Simulation summary

formula & space group & functional & remark & direct absorption edge (α = 1 μm⁻¹) [eV] & computed optical absorption onset relative to Eg [eV] & direct absorption edge (α = 10 μm⁻¹) [eV] & direct-transition absorption coefficient α(589 nm) [per μm] & ideal PCE at 0.5 μm absorber thickness (direct transitions only) [%] \\
\hline
Ba2CuB2O6 & C2/m & r2SCAN shifted to the HSE06 gap & - & 3.95 & 0.08 & 3.95 & 0.00 & 0.0 \\
Cs4Br3Cl & Cmmm & r2SCAN+rVV10 shifted to the HSE06 gap & - & 5.68 & 0.03 & 6.19 & 0.00 & 0.0 \\
C12H13NO4 & P-1 & r2SCAN+rVV10 shifted to the HSE06 gap & - & 3.47 & 0.36 & 3.49 & 0.00 & 1.2 \\
GdTbCu2O4 & P-3m1 & r2SCAN shifted to the HSE06 gap & 4f levels left out & 4.02 & 0.10 & 4.07 & 0.00 & 0.0 \\
MgLiNaF4 & Imma & r2SCAN shifted to the HSE06 gap & - & 8.93 & 0.12 & 9.43 & 0.00 & 0.0 \\
CdLaRbO3 & P2_1/m & r2SCAN shifted to the HSE06 gap & - & 3.85 & 0.24 & 4.39 & 0.00 & 0.2 \\
Y3NbO7 & P-1 & r2SCAN shifted to the HSE06 gap & - & 4.78 & 0.32 & 5.10 & 0.00 & 0.0 \\
CrOF3 & P41 & r2SCAN+U shifted to the HSE06 gap & - & 4.05 & 0.11 & 4.14 & 0.00 & 0.0 \\